orthorhombic Pd2B(010)/tetragonal BaZrN2(001)
functional: r2SCAN+rVV10
shortest distance across: 2.00 Å
interface dipole: 2.87 eV